Simulation summary

Within HSE06 on r²SCAN geometries, a Ga atom (bonded to 4 O; 2.74 Å from the defect) at interstitial H (charge -1; as a hydroxyl; nearest metals Ga at 2.4 Å, In at 2.6 Å, In at 2.7 Å, Ga at 2.7 Å and Ga at 2.9 Å) in amorphous InGaZnO4 with a low mass density of 5.53 g cm⁻³ (remark: such values missed their lab check; a learned potential made the glass; metals trap two of the electrons, and in HSE06 such forms are almost never as stable as charge +1; the sign means little, as η is near 1) is found to have a quadrupole interaction constant C_Q of the ⁷¹Ga nucleus of 13.4 MHz.